Simulation summary

[r2SCAN+rVV10] (101)-oriented alpha-cristobalite SiO2 with 4.9 Q3 Si-OH surface sites per nm², band of the bend of OH bonded to Hf and Si (one mode per cell) at the reacting site before the step O-HfCl3* + tBuOH → O-HfCl2(OtBu)* + HCl (earlier: HfCl4 binds at O-H and loses Cl as HCl), cell area 1.6 nm² (remark: not checked against measurements): infrared intensity (per cell, field normal to the surface) = 110 km/mol